DFT results

Task: estimate the r²SCAN result for Cr5Si (No. 164).
Answer: crystallographic density D_x 7.106 g cm⁻³, average nearest-neighbor distance ⟨d_NN⟩ 2.421 angstrom, a 3.988 angstrom, length of lattice vector c 4.887 angstrom and average distance from the Cr site to its 8 nearest neighbors 2.441 angstrom

Q: What does r²SCAN give for MnPt4Cd3 (No. 47)?
A: The crystallographic density D_x is 14.72 g cm⁻³, the average nearest-neighbor distance ⟨d_NN⟩ is 2.783 angstrom, the a is 3.764 angstrom, the length of lattice vector b is 4.200 angstrom, the length of lattice vector c is 8.369 angstrom and the average distance from the Cd site to its 12 nearest neighbors is 2.876 angstrom.

Q: What does PBEsol give for ordered Cd0.6Hg0.4S0.6Te0.4 (No. 119)?
A: The crystallographic density D_x is 6.338 g cm⁻³, the average nearest-neighbor distance ⟨d_NN⟩ is 2.608 angstrom, the a is 4.341 angstrom, the length of lattice vector c is 30.30 angstrom and the average distance from the Hg site to its 4 nearest neighbors is 2.682 angstrom.

Task: estimate the PBEsol result for Hf4VC2N3 (No. 107).
Answer: crystallographic density D_x 12.36 g cm⁻³, average nearest-neighbor distance ⟨d_NN⟩ 2.182 angstrom, a 3.157 angstrom, length of lattice vector c 22.41 angstrom and average distance from the V site to its 6 nearest neighbors 2.215 angstrom

Task: estimate the r²SCAN result for ScAl2Ga6 (No. 191).
Answer: crystallographic density D_x 5.517 g cm⁻³ and length of lattice vector c 3.030 angstrom

Q: What does r²SCAN give for Co2Pt2Ni3Al7 (No. 123)?
A: The crystallographic density D_x is 8.379 g cm⁻³, the average nearest-neighbor distance ⟨d_NN⟩ is 2.495 angstrom, the a is 2.856 angstrom, the length of lattice vector c is 21.21 angstrom and the average distance from the Co site to its 14 nearest neighbors is 2.652 angstrom.

Q: What does r²SCAN give for ordered Mg0.5Cd0.5B2 (No. 69)?
A: The crystallographic density D_x is 4.828 g cm⁻³, the average nearest-neighbor distance ⟨d_NN⟩ is 2.029 angstrom, the a is 7.378 angstrom, the length of lattice vector b is 10.79 angstrom and the length of lattice vector c is 12.45 angstrom.

Task: estimate the r²SCAN result for Al4Bi2SeS (I-4m2).
Answer: crystallographic density D_x 5.905 g cm⁻³, average nearest-neighbor distance ⟨d_NN⟩ 2.634 angstrom, a 5.684 angstrom, length of lattice vector c 11.09 angstrom and average distance from the Al site to its 6 nearest neighbors 2.824 angstrom